Calculated properties

| compound | symmetry | theory | Js [T] | P(EF) [%] |
|---|---|---|---|---|
| cubic CrRh7 | Fm-3m, no. 225 | r2SCAN meta-GGA | 0.18 | 18 |
| cubic Y4MgCu | F-43m, no. 216 | r2SCAN meta-GGA | 0.029 | -14 |